Within DFT-r2SCAN, LaLuO2 (R-3m) (remark: doubtful) is found to have a mean Fermi velocity ⟨vF⟩ of 4.704 10⁵ m/s.
Within TASK, a sheet of GeO (Pmn21) (4 layers) is found to have a calculated bandgap of 2.11 eV.